DFT results

| Formula | System | Theory | Remark | EB(Al 2p3/2) (EF = 0, calibrated to one experimental line) [eV] | Al 2p3/2 CLS relative to the substrate component [eV] |
|---|---|---|---|---|---|
| clean Al(111) | surface Al atom (bonded to 7 Al, and to O and C of the adsorbate; 0.3 Å above the adsorbate-free surface's top heavy atom) beside reacted CO2 (split into O (on Al) and CO (on Al)), coverage 0.91 × 10¹⁴ cm⁻² | PBEsol ΔSCF on r2SCAN+rVV10 geometries | its lab check passed, but had no case like this; other products may be lower | 73.33 | 0.69 |